DFT results

Calculations on W_Al in Al3Nb [I4/mmm, tetragonal] (Al 4d site, D0_22 structure) with RPBE (remark: not checked against measurements) yield a formation energy above that of the most favorable W site, at the Al-rich extreme where the formation energy of a native defect falls to zero of 3.85 eV, a formation energy above that of the most favorable W site, at the Nb-rich extreme where the formation energy of a native defect falls to zero of 0.13 eV and a ΔE_f relative to the most stable W site (midpoint chemical potentials) of 1.94 eV. Calculations on W_Si in TiSi2 [Cmcm, orthorhombic] (4c Si position, closest atom Si at 2.51 Å) with RPBE (remark: not checked against measurements) yield a formation energy above that of the most favorable W site, at the Ti-rich extreme where the formation energy of a native defect falls to zero of 0.34 eV, a formation energy above that of the most favorable W site, at the Si-rich extreme where the formation energy of a native defect falls to zero of 3.36 eV and a ΔE_f relative to the most stable W site (midpoint chemical potentials) of 1.72 eV.